Computed values

HfInSeS in R3m by optB88-vdW → mean density of states in a window of roughly ±0.2 eV centred on E<sub>F</sub> 0.457 states/eV per atom, average Fermi velocity 4.901 10⁵ m/s
IrPt<sub>3</sub> in P4/mmm by HSE06 (remark: doubtful) → mean density of states in a window of roughly ±0.2 eV centred on E<sub>F</sub> 0.874 states/eV per atom
BaLuPd2Ga2 in P-3m1 by r2SCAN → mean density of states in a window of roughly ±0.2 eV centred on E<sub>F</sub> 0.693 states/eV per atom, isotropically averaged Drude plasma energy 4.249 eV, in-plane Drude plasma frequency 4.938 eV, orientationally averaged ρλ figure of merit 15.02 10⁻¹⁶ Ω m², product of resistivity and electron mean free path in the ab plane 11.82 10⁻¹⁶ Ω m², out-of-plane (c-axis) ρλ product 32.80 10⁻¹⁶ Ω m²
Ir<sub>2</sub>NiCuAl<sub>4</sub> in Cmmm by vdW-DF2 → mean density of states in a window of roughly ±0.2 eV centred on E<sub>F</sub> 0.344 states/eV per atom
Ga5N3As2 in R3m, on the lattice of Ga5N3P2 by LDA → mean density of states in a window of roughly ±0.2 eV centred on E<sub>F</sub> 0.084 states/eV per atom
CrWN2 in Pmm2 by LDA → mean density of states in a window of roughly ±0.2 eV centred on E<sub>F</sub> 0.608 states/eV per atom, average Fermi velocity 3.442 10⁵ m/s
SnTe in Cmcm by HSE06+D3(BJ) → mean density of states in a window of roughly ±0.2 eV centred on E<sub>F</sub> 0.095 states/eV per atom
ScCoC<sub>2</sub> in Amm2 by r2SCAN → mean density of states in a window of roughly ±0.2 eV centred on E<sub>F</sub> 0.360 states/eV per atom, isotropically averaged Drude plasma energy 2.906 eV, orientationally averaged ρλ figure of merit 18.41 10⁻¹⁶ Ω m²
MgPd<sub>2</sub>Ag<sub>3</sub> in P6/mmm by HSEsol → mean density of states in a window of roughly ±0.2 eV centred on E<sub>F</sub> 0.235 states/eV per atom, G<sub>VRH</sub> 37.87 GPa, VRH-averaged elastic modulus E 101.5 GPa, C<sub>11</sub> 148.0 GPa, C<sub>12</sub> 92.04 GPa, C<sub>13</sub> 65.78 GPa
PtAu5 in Cmmm, -3.6% biaxial strain in the (100) plane, other dimensions held by HSE06 → mean density of states in a window of roughly ±0.2 eV centred on E<sub>F</sub> 0.243 states/eV per atom, strain-induced change in total energy 53.18 meV per atom, average in-plane stress (tensile positive) -15.52 GPa
Rh2ZnSi in P4/mmm, on the lattice of Rh2ZnAl by PBEsol → mean density of states in a window of roughly ±0.2 eV centred on E<sub>F</sub> 0.353 states/eV per atom, average Fermi velocity 4.785 10⁵ m/s, isotropically averaged Drude plasma energy 4.803 eV, in-plane Drude plasma frequency 5.050 eV, c-axis Drude plasma frequency 4.267 eV, orientationally averaged ρλ figure of merit 14.61 10⁻¹⁶ Ω m²
LaRu2Zn3 in P6/mmm by SOGGA → mean density of states in a window of roughly ±0.2 eV centred on E<sub>F</sub> 0.699 states/eV per atom
Hf<sub>2</sub>Cr<sub>3</sub>Mn in R-3m, +3.6% [11-20] uniaxial strain by LDA (VWN) → mean density of states in a window of roughly ±0.2 eV centred on E<sub>F</sub> 0.737 states/eV per atom
Mg<sub>4</sub>PtAgGe<sub>2</sub> in P-6m2 by HSE06 → mean density of states in a window of roughly ±0.2 eV centred on E<sub>F</sub> 0.278 states/eV per atom
Pb<sub>4</sub>CGe<sub>3</sub> in P-4m2, -3% equibiaxial strain in (001) by PBEsol → mean density of states in a window of roughly ±0.2 eV centred on E<sub>F</sub> 0.223 states/eV per atom, strain-induced change in total energy 9.155 meV per atom, average in-plane stress (tensile positive) -1.885 GPa
V<sub>2</sub>MoS<sub>5</sub>Te in P3m1 by HSE06+D3(BJ) → mean density of states in a window of roughly ±0.2 eV centred on E<sub>F</sub> 0.081 states/eV per atom, near-E<sub>F</sub> spin polarization 1.87 %, largest atomic spin magnetic moment 1.141 μ_B
Eu<sub>2</sub>BiSb<sub>2</sub> in Immm by r2SCAN → mean density of states in a window of roughly ±0.2 eV centred on E<sub>F</sub> 1.227 states/eV per atom, near-E<sub>F</sub> spin polarization 74.53 %, G<sub>VRH</sub> 24.95 GPa, VRH-averaged elastic modulus E 63.07 GPa, largest atomic spin magnetic moment 6.870 μ_B, Poisson's ratio (Voigt–Reuss–Hill average) 0.264
MoAs2 in C2/m, started as C2 by vdW-DF-C09 → mean density of states in a window of roughly ±0.2 eV centred on E<sub>F</sub> 0.369 states/eV per atom
MoAlSb in I4mm by AM05 → mean density of states in a window of roughly ±0.2 eV centred on E<sub>F</sub> 0.127 states/eV per atom
Heusler HfPd<sub>2</sub>Sn in Fm-3m, +1.6% equibiaxial strain in (001) by r2SCAN+D3(BJ)+SOC → mean density of states in a window of roughly ±0.2 eV centred on E<sub>F</sub> 0.366 states/eV per atom, average Fermi velocity 5.431 10⁵ m/s, strain-induced change in total energy -0.766 meV per atom, average in-plane stress (tensile positive) -0.241 GPa
Ta<sub>5</sub>Cr in P4/mmm by LDA → mean density of states in a window of roughly ±0.2 eV centred on E<sub>F</sub> 1.281 states/eV per atom
TiNbGa<sub>2</sub>As<sub>2</sub> in P4mm, keeping the TiNbSi<sub>2</sub>As<sub>2</sub> lattice by HSE06 → mean density of states in a window of roughly ±0.2 eV centred on E<sub>F</sub> 0.362 states/eV per atom
SnSiGe2 in P3m1, at 6 GPa by LDA → mean density of states in a window of roughly ±0.2 eV centred on E<sub>F</sub> 0.113 states/eV per atom
NbMoSe<sub>3</sub>Te in P3m1 by rVV10 (remark: doubtful: two programs disagree under rVV10) → mean density of states in a window of roughly ±0.2 eV centred on E<sub>F</sub> 0.491 states/eV per atom, largest atomic spin magnetic moment 0.327 μ_B
CaCuO<sub>2</sub> in P4/mmm, +0.75% [110] uniaxial strain by LDA → mean density of states in a window of roughly ±0.2 eV centred on E<sub>F</sub> 0.173 states/eV per atom, average Fermi velocity 6.724 10⁵ m/s, strain-induced change in total energy 0.587 meV per atom, σ<sub>uniaxial</sub> (tensile > 0) 2.500 GPa
ZrAuAl in P6<sub>3</sub>/mmc, uniaxial strain ∥ [11-20]: +3%, transverse dimensions constant by HSE06 → mean density of states in a window of roughly ±0.2 eV centred on E<sub>F</sub> 0.537 states/eV per atom, strain-induced change in total energy 13.19 meV per atom, σ<sub>uniaxial</sub> (tensile > 0) 7.010 GPa
Mg3RhGa2 in Immm, +1% uniaxial strain along [100] by r2SCAN → mean density of states in a window of roughly ±0.2 eV centred on E<sub>F</sub> 0.428 states/eV per atom
ScW2Al4 in I4/mmm by PBEsol → mean density of states in a window of roughly ±0.2 eV centred on E<sub>F</sub> 0.483 states/eV per atom, G<sub>VRH</sub> 95.77 GPa, VRH-averaged elastic modulus E 237.9 GPa, C<sub>11</sub> 262.2 GPa, C<sub>12</sub> 113.0 GPa, C<sub>13</sub> 67.70 GPa
Zn3Cu in I4/mmm, on the lattice of Au3Cu by r2SCAN+SOC → mean density of states in a window of roughly ±0.2 eV centred on E<sub>F</sub> 0.328 states/eV per atom, average Fermi velocity 10.85 10⁵ m/s
Zn<sub>5</sub>SnSi in P4/mmm by r2SCAN → mean density of states in a window of roughly ±0.2 eV centred on E<sub>F</sub> 0.289 states/eV per atom
VRhSb in F-43m by MS2 → mean density of states in a window of roughly ±0.2 eV centred on E<sub>F</sub> 0.511 states/eV per atom, average Fermi velocity 2.955 10⁵ m/s, near-E<sub>F</sub> spin polarization 98.95 %, largest atomic spin magnetic moment 1.054 μ_B
WPd<sub>4</sub> in I4/m, keeping the WNi<sub>4</sub> lattice by r2SCAN+SOC → mean density of states in a window of roughly ±0.2 eV centred on E<sub>F</sub> 0.545 states/eV per atom